Relaxed structures from a DFT study of an In vacancy near the interface of HfO2 on In-terminated InAs(001)

They can include metastable forms and reference structures, such as a clean host or a free molecule. Learned potentials proposed many of the starting structures, and made any amorphous part.

A periodic cell (As80H4Hf84In95O190, charge -2, net moment 1 μB), relaxed in HSE06:
453
Lattice="12.2171 12.2171 0 -12.2171 12.2171 0 -0.5656 0.4822 28.2393" pbc="T T T"
O -11.172 12.931 0.07
O 1.047 12.905 0.084
In 5.9 15.473 0.243
In -6.305 15.482 0.256
In 0.147 2.671 0.438
In -3.615 6.871 0.406
In 0.115 14.868 0.425
In -3.612 19.085 0.419
In -2.872 11.908 0.455
In 9.348 11.916 0.458
In 2.782 6.548 0.775
In 2.783 18.759 0.761
In 2.92 12.216 0.883
In -9.284 12.258 0.869
As -1.562 7.929 1.62
As -1.557 20.161 1.621
As -4.833 4.884 1.733
As -4.836 17.112 1.748
As 1.336 4.631 1.83
As -4.817 10.809 1.792
As 7.404 10.804 1.785
As 10.457 13.84 1.844
As 1.303 16.86 1.811
As -7.671 8.034 1.88
As 4.601 7.985 1.879
As -1.763 13.82 1.86
As -7.623 13.906 1.985
As 4.603 13.865 1.982
As 1.312 10.593 2.134
As 1.305 22.878 2.092
In -0.307 6.198 3.23
In -0.311 18.447 3.238
In -3.298 3.288 3.277
In -3.177 9.278 3.262
In 9.022 9.263 3.277
In 2.958 15.428 3.339
In -3.324 15.498 3.271
In 3.063 3.313 3.44
In -6.301 6.333 3.382
In -0.207 12.309 3.433
In 12.026 12.362 3.44
In 5.858 6.218 3.481
In -6.188 12.345 3.465
In 6.033 12.303 3.484
In 3.029 9.215 3.577
In 2.927 21.48 3.553
As 1.379 1.741 4.838
As 1.293 7.658 4.831
As 1.377 13.9 4.844
As -1.757 16.942 4.842
As -1.732 4.698 4.855
As -4.714 7.819 4.865
As 7.473 7.819 4.862
As -1.768 10.81 4.917
As 10.46 10.822 4.888
As 7.51 13.937 4.903
As -4.752 13.981 4.92
As 4.395 16.998 4.891
As 1.295 19.883 4.863
As 4.504 10.824 5.031
As -7.768 10.864 4.983
As 4.152 5.037 5.077
In -0.174 15.423 6.349
In -6.418 15.588 6.286
In -3.223 6.263 6.376
In -0.173 9.249 6.381
In -6.231 9.319 6.443
In -9.349 12.444 6.401
In -3.253 12.397 6.422
In 2.864 12.359 6.403
In 9.007 12.378 6.44
In 5.925 15.44 6.396
In -3.279 18.483 6.384
In 2.829 18.451 6.443
In -0.184 21.503 6.364
In -0.051 3.311 6.454
In 5.938 9.2 6.577
As 1.503 5.031 7.699
As 4.212 7.573 7.683
As -1.638 1.702 7.882
As -4.783 4.771 7.911
As -1.7 7.748 7.933
As 1.395 10.761 7.9
As -1.669 13.892 7.905
As 4.37 13.925 7.919
As -7.858 14.007 7.903
As -4.833 17 7.903
As -1.714 19.99 7.906
As 4.401 19.999 7.911
As 1.374 23.032 7.872
As -4.733 10.849 7.989
As 7.505 10.829 7.979
As 1.29 16.951 7.966
In 2.752 3.385 9.327
In -3.24 15.479 9.32
In -3.187 3.241 9.352
In -0.107 6.203 9.408
In 5.805 6.378 9.368
In 3.012 9.181 9.361
In -9.326 9.314 9.442
In -0.159 12.281 9.373
In -6.36 12.421 9.37
In 5.893 12.354 9.406
In -0.165 24.546 9.391
In -3.196 9.255 9.479
In 2.846 15.439 9.465
In -0.213 18.527 9.494
In 5.899 18.491 9.463
In -3.202 21.479 9.503
As -4.76 13.943 10.803
As 7.466 13.935 10.805
As 1.312 1.718 10.862
As -1.777 4.812 10.947
As 4.425 10.784 10.946
As 1.286 13.867 10.911
As 4.308 4.845 10.962
As -4.792 7.774 11.03
As 1.35 7.833 10.99
As -1.561 10.703 10.976
As -7.787 10.829 10.953
As -1.805 17.01 10.957
As 4.314 17.037 11.007
As -4.808 19.977 11.01
As 1.344 20.055 11.032
As -1.548 22.928 10.978
In -3.254 12.281 12.162
In 8.974 12.28 12.175
In -9.39 12.383 12.343
In -6.247 15.543 12.279
In 6 15.512 12.315
In -0.271 3.205 12.355
In 2.839 12.319 12.361
In -0.282 15.414 12.366
In -3.267 6.276 12.591
In 2.804 6.346 12.586
In -6.268 9.34 12.572
In 5.961 9.328 12.57
In -3.298 18.498 12.591
In 2.8 18.557 12.627
In 0.009 9.318 12.717
In -0.013 21.568 12.749
As -7.721 13.903 13.655
As -1.98 13.911 13.729
As 4.49 13.883 13.656
As 10.245 13.921 13.728
As -4.516 10.825 13.899
As 7.705 10.823 13.903
As 1.246 4.618 13.997
As 1.241 16.824 14.005
As -4.881 16.901 14.112
As 7.351 16.907 14.12
As -1.632 7.671 14.166
As -7.918 7.956 14.175
As 4.298 7.952 14.167
As 1.509 11.034 14.222
As -10.698 11.062 14.211
As -1.645 19.889 14.164
In -6.232 12.37 15.113
In 5.99 12.364 15.119
In -9.146 15.391 15.207
In 3.081 15.384 15.21
In -0.385 0.429 15.293
In -0.383 12.64 15.291
In -0.688 5.547 15.503
In 8.539 14.949 15.486
In -3.683 14.954 15.484
In -0.696 17.774 15.506
In -6.631 18.302 15.472
In 5.592 18.299 15.477
In -2.835 9.501 15.624
In -2.839 21.726 15.627
In -8.987 9.735 15.935
In 3.235 9.718 15.933
O -1.158 10.811 16.035
O -1.154 23.028 16.032
O -2.126 4.141 16.116
O 3.916 4.898 16.056
O -2.125 16.358 16.113
O 3.917 17.115 16.053
O -7.072 10.831 16.221
O 5.147 10.827 16.225
O -5.542 13.911 16.44
O 6.675 13.912 16.441
O -9.53 13.953 16.588
O 2.689 13.951 16.591
O -0.165 1.976 16.797
O -0.165 14.191 16.794
H -3.962 9.322 16.915
H 8.259 9.317 16.923
O -2.82 13.948 17.191
O 9.399 13.945 17.192
O 1.568 9.281 17.306
O 1.569 21.503 17.302
O 5.619 6.334 17.63
O -1.297 8.354 17.599
O 5.618 18.551 17.63
O -1.293 20.57 17.599
O -0.434 5.379 17.685
O -3.781 6.544 17.652
Hf -0.282 10.114 17.728
O -0.433 17.597 17.684
O -3.78 18.761 17.654
Hf -0.283 22.333 17.728
Hf -1.512 3.234 17.821
O -8.098 9.074 17.802
O 4.12 9.07 17.806
Hf -1.513 15.451 17.819
Hf -10.771 13.92 18.025
Hf 1.444 13.917 18.025
Hf 3.862 5.3 18.058
Hf 3.86 17.516 18.059
Hf -6.545 10.378 18.174
Hf 5.671 10.375 18.178
O -11.432 11.955 18.31
O 0.785 11.953 18.31
Hf -6.377 14.043 18.272
Hf 5.839 14.042 18.274
O -7.523 15.588 18.309
O 4.693 15.588 18.308
O 2.275 3.933 18.546
Hf -1.978 6.729 18.498
O -4.688 11.407 18.524
O 7.528 11.406 18.525
O -7.311 12.3 18.494
O 4.905 12.299 18.497
O 2.274 16.15 18.546
Hf -1.978 18.947 18.5
O -2.104 10.91 18.611
O 10.113 10.909 18.61
O 2.29 6.552 18.689
O 2.29 18.77 18.687
Hf -3.144 12.726 18.799
Hf 9.072 12.725 18.8
Hf -5.139 6.818 18.981
O -5.309 8.896 18.974
O 6.908 8.895 18.978
Hf -5.139 19.034 18.98
O -2.475 4.594 19.142
Hf 2.567 8.694 19.077
O -2.472 16.811 19.141
Hf 2.568 20.912 19.075
O 0.102 3.101 19.202
O 0.102 15.317 19.201
O -4.665 14.255 19.268
O 7.551 14.254 19.268
Hf 0.765 5.17 19.436
Hf 0.764 17.387 19.436
O -2.191 14.346 19.644
O 10.025 14.346 19.644
O 0.457 9.623 19.671
Hf -3.585 9.973 19.717
Hf 8.632 9.972 19.719
O -9.612 13.539 19.671
O 2.603 13.539 19.672
O 0.458 21.839 19.67
O -9.325 10.605 19.76
O 2.892 10.605 19.762
O -3.205 7.793 19.856
O -3.204 20.01 19.858
O 4.345 5.14 20.032
O -0.47 6.861 19.976
O 4.344 17.357 20.031
O -0.469 19.077 19.977
O -4.985 5.087 20.065
O -4.983 17.305 20.066
O -7.901 7.939 20.186
O 4.318 7.939 20.189
O -6.888 10.469 20.235
O 5.329 10.469 20.239
Hf -8.739 15.454 20.221
Hf 3.475 15.452 20.223
Hf -3.753 15.732 20.318
Hf 8.463 15.732 20.317
Hf -11.012 11.502 20.401
Hf 1.205 11.501 20.401
O -7.168 14.12 20.42
O 5.047 14.121 20.422
Hf -7.992 12.142 20.456
Hf 4.226 12.141 20.459
O -0.491 12.534 20.6
O 11.726 12.535 20.601
O -3.218 11.856 20.737
O 8.999 11.855 20.735
O 2.13 4.907 20.983
O 2.13 17.124 20.983
Hf -0.695 2.392 21.111
O 1.82 7.869 21.101
Hf -0.695 14.608 21.111
O 1.82 20.086 21.101
O -2.01 9.544 21.237
O -2.01 21.761 21.238
Hf -0.076 8.426 21.262
Hf -0.076 20.644 21.263
O -0.301 4.549 21.403
Hf 3.443 6.522 21.403
O -0.3 16.765 21.403
Hf 3.441 18.741 21.403
O -5.355 7.319 21.457
Hf -6.617 8.92 21.496
Hf 5.6 8.918 21.499
O -5.353 19.536 21.462
O -4.561 9.775 21.687
O 7.657 9.775 21.69
O -9.591 12.19 21.816
O 2.626 12.19 21.818
O 1.199 2.529 21.851
O -6.426 12.354 21.903
O 5.791 12.355 21.905
O 1.2 14.745 21.853
O -2.505 3.26 21.981
O -3.357 5.868 22.041
Hf -3.358 7.966 22.008
O -5.26 15.52 22.016
O -2.502 15.476 21.982
O 6.956 15.519 22.017
O -3.354 18.084 22.042
Hf -3.357 20.183 22.01
Hf -1.66 11.52 22.091
Hf 10.557 11.522 22.091
O 0.38 10.447 22.169
O 0.38 22.664 22.169
Hf -5.338 5.319 22.311
O -8.501 15.125 22.264
O 3.714 15.125 22.267
Hf -5.335 17.536 22.316
O -7.243 17.831 22.485
O 4.971 17.831 22.483
O -1.374 7.46 22.648
Hf -6.718 14.185 22.592
Hf 5.498 14.185 22.594
O -1.372 19.676 22.649
O -1.083 1.188 22.707
O -1.08 13.403 22.707
Hf -1.678 5.104 22.82
O -7.996 8.058 22.779
O 4.224 8.056 22.783
Hf -1.676 17.32 22.822
Hf 1.394 4.483 22.883
Hf 1.395 16.699 22.883
O -6.646 10.109 23.234
O 5.568 10.11 23.236
Hf -5.085 11.417 23.172
Hf 7.131 11.415 23.175
Hf -9.907 13.684 23.23
Hf 2.309 13.682 23.234
O 2.71 5.901 23.294
O 2.712 18.116 23.296
O -3.197 12.247 23.428
O 9.017 12.25 23.424
O 0.058 5.628 23.85
O 0.061 17.845 23.852
O -3.632 8.089 23.966
Hf -2.39 14.159 24.018
Hf 9.82 14.161 24.015
O -3.629 20.301 23.968
O -1.381 10.63 24.061
O -8.133 13.276 24.076
O -5.528 13.283 24.083
O 4.083 13.277 24.08
O 6.685 13.28 24.087
O -1.382 22.852 24.06
O -1.172 3.525 24.154
O -1.163 15.739 24.153
O 1.856 3.177 24.315
O -5.422 5.379 24.315
O -11.231 12.643 24.34
O 0.985 12.64 24.343
O 1.856 15.394 24.319
O -5.412 17.594 24.318
Hf 4.526 6.164 24.402
Hf 0.714 10.589 24.385
Hf 4.529 18.377 24.403
Hf 0.71 22.811 24.386
Hf -7.971 9.258 24.563
Hf 4.25 9.259 24.568
O -2.42 5.774 24.659
O 0.368 8.588 24.71
O -9.483 10.596 24.704
O 2.737 10.597 24.706
O -2.415 17.984 24.663
O 0.366 20.806 24.712
Hf -1.644 7.833 24.801
Hf -1.644 20.046 24.803
O -3.869 15.246 24.869
O 8.339 15.248 24.869
O 7.736 10.548 24.978
O -4.483 10.552 24.977
O -6.478 7.833 25.067
O 5.741 7.833 25.072
O 3.168 7.657 25.256
O 3.169 19.871 25.256
O -8.112 16.784 25.39
O 4.104 16.785 25.404
O -1.567 13.154 25.538
O 10.645 13.158 25.534
Hf -4.757 8.592 25.725
Hf 7.466 8.588 25.732
Hf -2.618 11.203 25.664
Hf 9.599 11.205 25.666
Hf -0.701 4.806 25.758
Hf -0.697 17.018 25.759
Hf -3.992 4.882 25.883
Hf -3.989 17.097 25.887
O -2.542 9.136 26.04
Hf -8.321 12.258 25.995
Hf 3.899 12.257 26.001
Hf -5.219 14.039 25.954
Hf 6.996 14.039 25.955
O -2.537 21.354 26.039
Hf 1.331 7.354 26.109
O -7.199 10.426 26.067
O 5.019 10.427 26.073
Hf 1.329 19.569 26.102
O 1.332 5.327 26.218
O -0.711 6.827 26.249
O 1.332 17.539 26.224
O -0.709 19.039 26.25
Hf 2.54 3.687 26.274
O 0.257 11.109 26.343
Hf -11.848 13.219 26.298
Hf 0.374 13.204 26.303
Hf 2.538 15.898 26.277
O 0.254 23.334 26.341
O -9.789 13.686 26.395
O 2.427 13.683 26.395
O 0.212 3.113 26.624
O -4.167 6.77 26.61
O 0.213 15.319 26.634
O -4.157 18.983 26.616
O -3.981 12.722 26.659
O 8.233 12.723 26.658
O -6.932 13.446 26.675
O 5.28 13.455 26.685
O -2.296 4.407 26.907
O -2.286 16.613 26.915
O -5.342 15.849 26.961
O 6.869 15.851 26.963
H 2.884 6.704 27.413
H 2.899 18.91 27.411
O -5.299 8.908 27.669
O 6.928 8.905 27.673
O -2.099 11.179 27.674
O 10.114 11.181 27.673
O 1.002 8.436 27.755
O 1.007 20.649 27.75
O -8.704 11.512 27.869
O 3.503 11.503 27.868
O -8.805 16.24 27.961
O 3.395 16.23 27.978
In -0.387 10.007 28.208
In -7.017 10.131 28.228
In 5.193 10.109 28.236
In -0.382 22.235 28.205

A periodic cell (As80H4Hf84In95O190, charge -3), relaxed in HSE06:
453
Lattice="12.2171 12.2171 0 -12.2171 12.2171 0 -0.5656 0.4822 28.2393" pbc="T T T"
In 5.737 9.611 0.018
O -11.148 12.932 0.076
O 1.054 12.924 0.076
In -6.302 15.481 0.268
In 5.904 15.484 0.259
In -3.59 6.881 0.41
In 0.123 14.872 0.426
In -3.621 19.083 0.425
In 0.199 2.675 0.474
In -2.872 11.917 0.455
In 9.348 11.922 0.467
In 2.789 6.54 0.784
In 2.788 18.76 0.764
In -9.274 12.25 0.892
In 2.918 12.212 0.904
As -1.542 7.93 1.628
As -1.561 20.161 1.623
As -4.814 4.889 1.734
As -4.815 10.814 1.792
As 7.4 10.806 1.785
As 10.471 13.846 1.841
As 1.311 16.861 1.814
As -4.847 17.12 1.758
As 1.32 4.659 1.866
As -7.664 8.033 1.883
As 4.551 8.02 1.917
As -1.763 13.832 1.856
As -7.623 13.912 2
As 4.609 13.867 1.982
As 1.321 10.602 2.125
As 1.305 22.875 2.105
In -0.31 18.446 3.238
In -3.274 3.298 3.287
In -0.203 6.342 3.346
In -3.157 9.289 3.255
In 9.013 9.265 3.28
In 2.963 15.422 3.346
In -3.326 15.5 3.269
In 3.056 3.333 3.444
In -6.283 6.335 3.386
In -0.205 12.303 3.418
In 12.025 12.366 3.45
In 5.828 6.239 3.477
In -6.181 12.347 3.47
In 6.012 12.286 3.495
In 2.934 21.476 3.558
In 2.849 9.11 3.652
As 1.384 1.742 4.844
As -1.703 4.723 4.837
As 1.383 13.889 4.843
As -1.756 16.941 4.842
As -4.691 7.816 4.864
As 7.466 7.819 4.863
As -1.739 10.792 4.917
As 10.459 10.82 4.891
As 7.511 13.93 4.892
As -4.73 13.966 4.925
As 4.405 16.997 4.889
As 1.299 19.879 4.866
As 4.452 10.782 4.982
As -7.761 10.86 4.987
As 4.167 5.023 5.102
As 1.493 7.393 5.094
In -0.083 9.155 6.254
In -0.168 15.414 6.342
In -6.4 15.569 6.28
In -0.051 3.325 6.449
In -3.196 6.254 6.381
In -6.214 9.312 6.437
In 2.876 12.334 6.398
In -9.342 12.445 6.404
In -3.226 12.372 6.412
In 9.002 12.378 6.442
In 5.934 15.433 6.392
In 2.837 18.445 6.443
In -3.286 18.48 6.381
In -0.183 21.5 6.364
In 5.906 9.21 6.552
As 1.532 4.996 7.726
As 4.214 7.56 7.686
As -1.634 1.7 7.878
As -4.777 4.767 7.908
As -1.668 7.762 7.906
As 1.379 10.738 7.866
As -1.661 13.884 7.903
As 4.372 13.919 7.912
As -7.847 13.998 7.912
As -4.827 16.99 7.907
As -1.715 19.985 7.904
As 4.409 19.996 7.909
As 1.378 23.028 7.872
As -4.718 10.839 7.988
As 7.494 10.821 7.968
As 1.293 16.946 7.964
In -3.183 3.238 9.349
In 3 9.185 9.337
In -3.231 15.47 9.316
In 2.744 3.349 9.351
In -0.103 6.201 9.386
In 5.807 6.371 9.367
In -9.32 9.309 9.438
In -0.145 12.26 9.353
In 5.893 12.349 9.4
In -6.348 12.407 9.363
In -0.167 24.539 9.388
In -3.172 9.237 9.462
In 2.85 15.43 9.459
In -0.211 18.522 9.489
In 5.907 18.485 9.46
In -3.212 21.474 9.494
As -4.753 13.935 10.803
As 7.468 13.931 10.802
As -1.769 4.808 10.942
As 4.423 10.776 10.937
As -10.908 13.904 10.884
As 1.288 13.856 10.903
As 4.314 4.83 10.964
As -4.781 7.768 11.024
As 1.354 7.826 10.983
As -1.554 10.696 10.971
As -7.778 10.82 10.953
As -1.8 17.003 10.957
As 4.317 17.032 11.003
As -4.805 19.969 11.012
As 1.347 20.05 11.03
As -1.552 22.919 10.973
In -3.245 12.273 12.156
In 8.976 12.276 12.171
In -6.24 15.535 12.279
In 6.003 15.508 12.312
In -0.269 3.2 12.354
In 2.843 12.313 12.354
In -9.382 12.362 12.353
In -0.275 15.406 12.359
In -3.26 6.268 12.584
In 2.81 6.34 12.576
In -6.259 9.329 12.566
In 5.959 9.324 12.562
In -3.292 18.493 12.589
In 2.804 18.552 12.623
In 0.015 9.311 12.707
In -0.014 21.562 12.743
As -7.718 13.896 13.656
As -1.976 13.906 13.727
As 4.49 13.88 13.655
As 10.245 13.916 13.728
As -4.512 10.822 13.896
As 7.702 10.821 13.898
As 1.248 4.616 13.995
As 1.243 16.821 14.003
As -4.878 16.897 14.114
As 7.353 16.903 14.119
As -1.629 7.668 14.164
As 4.299 7.948 14.165
As -7.914 7.951 14.173
As 1.513 11.029 14.219
As -10.698 11.05 14.218
As -1.644 19.888 14.166
In -6.228 12.366 15.112
In 5.991 12.362 15.118
In -9.145 15.387 15.203
In 3.082 15.381 15.208
In -0.383 0.426 15.292
In -0.376 12.637 15.287
In -0.687 5.545 15.501
In 8.54 14.946 15.484
In -3.678 14.952 15.48
In -0.692 17.773 15.505
In -6.63 18.3 15.47
In 5.594 18.294 15.475
In -2.834 9.501 15.617
In -2.843 21.729 15.62
In -8.986 9.729 15.935
In 3.237 9.715 15.93
O -1.157 10.81 16.034
O -1.157 23.028 16.034
O -2.125 4.139 16.116
O 3.918 4.895 16.056
O -2.121 16.357 16.111
O 3.918 17.112 16.053
O -7.069 10.827 16.221
O 5.149 10.826 16.226
O -5.541 13.906 16.442
O 6.674 13.909 16.443
O -9.531 13.953 16.589
O 2.688 13.95 16.591
O -0.166 1.974 16.797
O -0.166 14.189 16.795
H -3.954 9.324 16.916
H 8.264 9.318 16.923
O -2.821 13.95 17.191
O 9.397 13.945 17.193
O 1.568 9.281 17.306
O 1.566 21.501 17.306
O 5.618 6.334 17.63
O -1.295 8.354 17.6
O 5.617 18.552 17.629
O -1.293 20.57 17.603
O -0.434 5.378 17.685
O -3.782 6.545 17.652
Hf -0.282 10.115 17.727
O -0.433 17.599 17.685
O -3.781 18.763 17.655
Hf -0.286 22.333 17.729
Hf -1.513 3.234 17.821
O -8.101 9.075 17.803
O 4.119 9.07 17.806
Hf -1.512 15.451 17.818
Hf -10.773 13.92 18.025
Hf 1.443 13.916 18.025
Hf 3.861 5.299 18.056
Hf 3.86 17.517 18.057
Hf -6.546 10.378 18.175
Hf 5.669 10.376 18.179
O -11.433 11.955 18.312
O 0.786 11.953 18.311
Hf -6.378 14.042 18.272
Hf 5.838 14.041 18.274
O -7.523 15.588 18.309
O 4.693 15.588 18.308
O 2.273 3.933 18.546
Hf -1.978 6.729 18.497
O -4.69 11.408 18.524
O 7.527 11.407 18.526
O -7.314 12.3 18.495
O 4.903 12.299 18.498
O 2.273 16.152 18.545
Hf -1.979 18.948 18.502
O -2.105 10.911 18.609
O 10.111 10.909 18.611
O 2.29 6.553 18.688
O 2.289 18.771 18.688
Hf -3.145 12.726 18.798
Hf 9.071 12.725 18.801
Hf -5.139 6.819 18.98
O -5.31 8.897 18.972
O 6.908 8.896 18.976
Hf -5.141 19.035 18.981
O -2.476 4.594 19.141
Hf 2.566 8.695 19.076
O -2.474 16.811 19.14
Hf 2.565 20.914 19.076
O 0.101 3.101 19.203
O 0.102 15.318 19.2
O -4.667 14.255 19.268
O 7.55 14.254 19.268
Hf 0.764 5.17 19.436
Hf 0.763 17.387 19.436
O -2.192 14.346 19.643
O 10.024 14.346 19.645
O 0.456 9.622 19.671
Hf -3.585 9.973 19.716
Hf 8.63 9.973 19.721
O -9.612 13.541 19.671
O 2.605 13.542 19.671
O 0.455 21.841 19.672
O -9.328 10.606 19.762
O 2.891 10.605 19.762
O -3.205 7.793 19.854
O -3.205 20.012 19.859
O 4.345 5.14 20.031
O -0.47 6.861 19.975
O 4.344 17.358 20.029
O -0.47 19.078 19.979
O -4.986 5.087 20.062
O -4.983 17.307 20.065
O -7.902 7.941 20.186
O 4.317 7.94 20.19
O -6.891 10.47 20.236
O 5.327 10.469 20.241
Hf -8.741 15.454 20.222
Hf 3.476 15.453 20.222
Hf -3.755 15.733 20.317
Hf 8.462 15.733 20.318
Hf -11.015 11.502 20.405
Hf 1.204 11.5 20.405
O -7.17 14.121 20.421
O 5.047 14.12 20.422
Hf -7.994 12.143 20.458
Hf 4.224 12.142 20.46
O -0.49 12.537 20.6
O 11.725 12.537 20.603
O -3.218 11.857 20.733
O 8.999 11.856 20.735
O 2.129 4.907 20.982
O 2.13 17.125 20.98
Hf -0.697 2.394 21.113
O 1.819 7.87 21.1
Hf -0.695 14.611 21.111
O 1.818 20.089 21.101
O -2.012 9.545 21.236
O -2.013 21.763 21.24
Hf -0.077 8.428 21.263
Hf -0.078 20.647 21.265
O -0.303 4.55 21.403
Hf 3.441 6.523 21.402
O -0.301 16.767 21.401
Hf 3.44 18.742 21.4
O -5.356 7.32 21.453
Hf -6.618 8.921 21.497
Hf 5.598 8.92 21.503
O -5.355 19.538 21.462
O -4.562 9.777 21.685
O 7.654 9.777 21.691
O -9.594 12.192 21.817
O 2.624 12.192 21.817
O 1.196 2.529 21.853
O -6.428 12.355 21.903
O 5.79 12.355 21.907
O 1.198 14.746 21.853
O -2.506 3.263 21.98
O -3.359 5.87 22.039
Hf -3.36 7.967 22.008
O -5.262 15.521 22.015
O -2.504 15.482 21.979
O 6.954 15.521 22.016
O -3.356 18.088 22.043
Hf -3.361 20.186 22.014
Hf -1.66 11.523 22.091
Hf 10.554 11.524 22.095
O 0.378 10.446 22.167
O 0.376 22.666 22.171
Hf -5.34 5.321 22.309
O -8.504 15.127 22.264
O 3.714 15.128 22.264
Hf -5.336 17.537 22.317
O -7.245 17.833 22.484
O 4.969 17.833 22.479
O -1.375 7.462 22.646
Hf -6.721 14.186 22.592
Hf 5.495 14.185 22.597
O -1.088 1.191 22.708
O -1.085 13.407 22.705
O -1.375 19.68 22.651
Hf -1.681 5.105 22.823
O -7.996 8.059 22.779
O 4.221 8.057 22.784
Hf -1.677 17.324 22.821
Hf 1.392 4.486 22.883
Hf 1.395 16.701 22.881
O -6.649 10.111 23.234
O 5.566 10.11 23.24
Hf -5.087 11.42 23.176
Hf 7.128 11.418 23.183
Hf -9.91 13.686 23.235
Hf 2.308 13.684 23.238
O 2.707 5.905 23.291
O 2.71 18.12 23.292
O -3.2 12.252 23.422
O 9.014 12.251 23.423
O 0.06 17.847 23.849
O 0.055 5.626 23.852
O -3.635 8.093 23.963
Hf -2.393 14.162 24.018
Hf 9.818 14.162 24.021
O -3.633 20.307 23.97
O -1.383 10.635 24.059
O -8.133 13.276 24.072
O -5.53 13.286 24.082
O 4.085 13.279 24.075
O 6.685 13.282 24.089
O -1.386 22.854 24.064
O -1.176 3.525 24.157
O -1.167 15.743 24.151
O 1.853 3.181 24.314
O -5.43 5.386 24.311
O -11.237 12.645 24.341
O 0.979 12.641 24.336
O 1.856 15.399 24.315
O -5.414 17.597 24.317
Hf 4.522 6.169 24.401
Hf 0.709 10.592 24.393
Hf 4.528 18.381 24.399
Hf 0.706 22.815 24.394
Hf -7.972 9.262 24.565
Hf 4.245 9.261 24.575
O -2.423 5.778 24.655
O 0.363 8.589 24.712
O -9.485 10.599 24.706
O 2.735 10.602 24.707
O -2.416 17.99 24.661
O 0.363 20.809 24.715
Hf -1.646 7.833 24.802
Hf -1.648 20.051 24.806
O -3.873 15.252 24.866
O 8.334 15.252 24.865
O -4.485 10.556 24.978
O 7.733 10.553 24.985
O -6.481 7.837 25.069
O 5.739 7.833 25.072
O 3.164 7.659 25.257
O 3.166 19.875 25.254
O -8.116 16.787 25.385
O 4.101 16.789 25.395
O -1.569 13.159 25.536
O 10.645 13.158 25.537
Hf -4.758 8.596 25.729
Hf 7.459 8.592 25.741
Hf -2.618 11.208 25.667
Hf 9.597 11.208 25.676
Hf -0.708 4.805 25.764
Hf -0.698 17.022 25.757
Hf -3.998 4.887 25.884
Hf -3.991 17.101 25.889
O -2.545 9.139 26.036
Hf -8.323 12.26 25.999
Hf 3.898 12.254 26.009
Hf -5.221 14.045 25.954
Hf 6.995 14.043 25.96
O -2.542 21.356 26.044
Hf 1.326 7.356 26.118
O -7.201 10.428 26.068
O 5.014 10.42 26.081
Hf 1.328 19.574 26.105
O 1.327 5.327 26.223
O 1.332 17.545 26.221
Hf 2.538 3.691 26.275
O -0.715 6.827 26.25
O 0.252 11.115 26.341
Hf -11.846 13.224 26.307
Hf 0.375 13.21 26.304
Hf 2.538 15.901 26.277
O -0.71 19.042 26.251
O 0.252 23.337 26.346
O -9.79 13.691 26.381
O 2.426 13.688 26.378
O 0.206 3.114 26.634
O -4.167 6.775 26.609
O 0.213 15.328 26.627
O -4.159 18.986 26.617
O -3.983 12.728 26.654
O 8.236 12.728 26.661
O -6.933 13.449 26.673
O 5.281 13.454 26.681
O -2.309 4.414 26.899
O -2.288 16.618 26.91
O -5.342 15.853 26.962
O 6.865 15.855 26.962
H 2.88 6.705 27.415
H 2.896 18.917 27.409
O -5.293 8.913 27.67
O 6.919 8.902 27.678
O -2.104 11.188 27.669
O 10.114 11.185 27.679
O 1 8.439 27.754
O 1.006 20.652 27.754
O -8.705 11.516 27.871
O 3.502 11.513 27.87
O -8.798 16.232 27.956
O 3.402 16.238 27.97
In -0.397 10.008 28.229
In -7.011 10.135 28.232
In -0.384 22.235 28.217
